* MoNCl3 (P-1, triclinic), 2D sheet, 1 layer: HSE06 computed bandgap energy 2.83 eV
* GaAl4PSb4 (Imm2, orthorhombic): HSE06 computed bandgap energy 1.13 eV
* CaBi2O6 (P-31m, trigonal): DD-RSH-CAM computed bandgap energy 3.84 eV
* BiSO (I4/mmm, tetragonal), (100) surface plane, 7.8 Å film: r²SCAN computed bandgap energy 1.21 eV
* Fe2CoPtB2 (Fmm2, orthorhombic), (110) surface plane, 5.5 Å film: r²SCAN computed bandgap energy 0.00 eV
* GdScO3 (Pnma): SCAN+rVV10 computed bandgap energy 4.48 eV
* MgTiIrAl (F-43m, cubic), (110) surface plane, 17.5 Å film: r²SCAN computed bandgap energy 0.00 eV
* Mg2BiPO6 (Cmcm, orthorhombic): DD-r2SCANH computed bandgap energy 6.43 eV
* ZrMoSi (Pnma, orthorhombic), (001) surface plane, 8.2 Å film: HSE03 computed bandgap energy 0.00 eV
* Mg2ScZn (I4/mmm, tetragonal), (100) surface plane, 11.3 Å film: PBEsol computed bandgap energy 0.00 eV
* CoNi2Cu (R-3m, rhombohedral): HSE06 computed bandgap energy 0.00 eV
* V3Te (Pm-3n, cubic): r²SCAN computed bandgap energy 0.00 eV
* PtPd5As (P4/mmm): PBEsol computed bandgap energy 0.00 eV
* B2 VTc, (110) surface plane, 6.3 Å film: r²SCAN computed bandgap energy 0.00 eV
* double perovskite Ba2CaReO6 (I4/m, tetragonal), (100) surface plane, 11.8 Å film: MGGAC computed bandgap energy 0.00 eV
* Sc2Pt5Zn (Pbam, orthorhombic), (100) surface plane, 13.9 Å film: OFR2 computed bandgap energy 0.00 eV
* TaCo2Ga (Fm-3m, cubic), (110) surface plane, 4.2 Å film: WC computed bandgap energy 0.00 eV
* CoPt2O6 (P-31m, trigonal), (10-11) surface plane, 12.0 Å film: HSE06 (remark: doubtful) computed bandgap energy 0.31 eV
* FrCuO2 (Cmcm, orthorhombic), (100) surface plane, 8.2 Å film: r²SCAN computed bandgap energy 0.86 eV
* Rb2NiS2, thin film exposing the (010) face, about 11 Å thick (on the ordered crystal's own axes), with Se for the outermost S: PBEsol computed bandgap energy 0.00 eV
* PrGeSi (Imma, orthorhombic), (110) surface plane, 4.3 Å film: PBEsol (remark: doubtful) computed bandgap energy 0.00 eV
* MnCr2TeO8 (Cmmm, orthorhombic), (100) surface plane, 9.5 Å film: HSE06 (remark: not the ground state; doubtful) computed bandgap energy 0.66 eV
* Y2GeAs (Cmcm, orthorhombic), (001) surface plane, 4.0 Å film: HSE06 computed bandgap energy 0.38 eV
* MgCdGa7 (Imm2): HISS computed bandgap energy 0.00 eV
* RhNi3Si2 (Pmc21, orthorhombic), (010) surface plane, 20.7 Å film: HSE06 computed bandgap energy 0.00 eV
* CsThS2F (P21/m): r²SCAN computed bandgap energy 3.42 eV
* ZrTaAlC (P63mc, hexagonal), (10-10) surface plane, 8.2 Å film: r²SCAN computed bandgap energy 0.00 eV
* C14 MgIr2, (10-10) surface plane, 13.4 Å film: optPBE-vdW computed bandgap energy 0.00 eV
* tetragonal BiOBr (P4/nmm, tetragonal): OFR2 computed bandgap energy 2.33 eV [lab value: optical gap = 2.72 eV (powder, Kubelka-Munk plot, indirect (exponent 1/2), UV-vis diffuse reflectance)]
* Ag3TeSe4 (Pmn21, orthorhombic): r2SCAN+SOC computed bandgap energy 0.00 eV
* SrPb2F6 (Immm, orthorhombic), (110) surface plane, 10.1 Å film: mBEEF computed bandgap energy 4.89 eV
* HgZn4STe4 (Imm2, orthorhombic), (100) surface plane, 4.3 Å film: PBEsol computed bandgap energy 2.11 eV